Computed values

Formula  Theory  Shortest bond from adsorbate Mo to surface Si [Å]  Shortest bond from adsorbate Mo to surface Mo [Å]  Shortest bond from adsorbate O to surface Si [Å]  Mo-Br bond length within the adsorbate [Å]  Mo-O bond length within the adsorbate [Å]
adsorbed MoOBr on Si-terminated tetragonal MoSi2(112)  rev-vdW-DF2  2.51  3.19  1.67  2.46  1.96